Calculations on TaNi7As2 in I4/mmm with r²SCAN yield an interband imaginary permittivity ε″ at 0.5 eV of 70, an interband imaginary permittivity ε″ at 0.75 eV of 60, an interband imaginary permittivity ε″ at 1 eV of 34, an interband imaginary permittivity ε″ at 1.25 eV of 45, an interband imaginary permittivity ε″ at 1.5 eV of 43 and an interband imaginary permittivity ε″ at 2 eV of 25.